{"formula": "Al6AsP5", "sg": "Cm", "xc": "DFT-LDA", "mixing enthalpy with respect to F-43m AlAs and F-43m AlP [meV atom⁻¹]": 2.389, "hole effective mass (harmonic mean over directions) [mₑ]": 0.324}
{"formula": "Al3AsP2", "sg": "Cc", "xc": "DFT-LDA", "mixing enthalpy with respect to F-43m AlAs and F-43m AlP [meV atom⁻¹]": 2.894, "hole effective mass (harmonic mean over directions) [mₑ]": 0.310}